Simulation summary

When Ag2Au8Cr (010) in P-1, #2 (9.8 Å thick film) is calculated with HSE (remark: not the ground state), the spin polarisation near the Fermi level is 11.24 % and the largest spin moment on one atom is 4.117 μB.

When AlGaMn4 (100) in Cmmm, #65 (7.8 Å thick film) is calculated with HISS (remark: doubtful), the spin polarisation near the Fermi level is -25.51 %.

We ran r2SCAN+D3(BJ)-ATM on N at the O position (next to 1 Nb and 2 V) in NbVO4 in I-4m2, #119 (1 out of 20) and found that its spin polarisation near the Fermi level is 75.63 %, its net spin moment of the cell is 6.553 μB and its largest spin moment on one atom is 1.612 μB.

When Mn3WTi2 in P4/mmm, #123 is calculated with GGA-PBEsol, the spin polarisation near the Fermi level is -15.86 %, the shear modulus (Hill average) is 100.8 GPa, the Young's modulus (Hill average) is 264.0 GPa, the elastic constant C11 is 440.9 GPa, the elastic constant C12 is 136.5 GPa and the elastic constant C13 is 124.5 GPa.

When Sc at the Mo position (next to 3 S and 3 Se) in V2Mo2S5Se3 in P1, #1 (1 out of 4) is calculated with r2SCAN+D3(BJ)-ATM, the spin polarisation near the Fermi level is 3.94 %, the net spin moment of the cell is 4.102 μB and the largest spin moment on one atom is 0.883 μB.

When VSe5 in Cmcm is calculated with HSE06+D3(BJ), the spin polarisation near the Fermi level is 34.34 % and the largest spin moment on one atom is 1.386 μB.

When the (001) surface of Fe5Ni6Ge in Immm (15.7 Å film) is calculated with GGA-PBEsol (remark: doubtful), the spin polarisation near the Fermi level is -42.32 %.

We ran DFT-LDA on Al12V (001) in Im-3, #204 (7.5 Å thick film) and found that its spin polarisation near the Fermi level is 2.25 % and its largest spin moment on one atom is 0.865 μB.